Simulation summary

We ran HSEsol on cubic MgZrIrIn in F$\bar{4}$3m and found that its theoretical VBM–CBM gap is 1.10 eV.

When rhombohedral GeSi$_{8}$C in R3m is calculated with HSE, the elastic-constant Debye temperature T$_{D}$ is 615.0 K.

When monoclinic Rb$_{4}$HCl$_{2}$Br in P2/m (-1% axial strain in the [100] direction) is calculated with GGA-PBEsol, the wavenumber of the lowest-lying optical phonon at the Brillouin zone centre (negative if imaginary) is 35.87 cm-1.

We ran HSE on tetragonal HfTaSi in P4/nmm (remark: without LO-TO splitting) and found that its highest-frequency Γ mode without LO–TO splitting is 370 cm-1.

We ran r2SCAN+SOC on Cd3HgF8 in Pm and found that its theoretical VBM–CBM gap is 2.59 eV.

When hexagonal YFI$_{2}$ in P6$_{3}$/mmc is calculated with LDA, the electron band mass is 0.71 m_e.

We ran PET-MAD-S 1.6 (machine-learned potential) on tetragonal BeCd$_{2}$ZnTe$_{4}$ in I$\bar{4}$ and found that its isotropic shear modulus μ (Hill approximation) is 20.37 GPa, its VRH-averaged elastic modulus E is 53.12 GPa, its elastic stiffness coefficient c$_{11}$ is 64.52 GPa, its elastic stiffness coefficient c$_{12}$ is 36.45 GPa, its elastic stiffness coefficient c$_{13}$ is 36.41 GPa and its elastic stiffness coefficient c$_{33}$ is 58.90 GPa.

When cubic Ba$_{2}$CrNbS$_{6}$ in Fm$\bar{3}$m is calculated with HSE (remark: not the ground state), the V/N is 22.3 Å3/atom.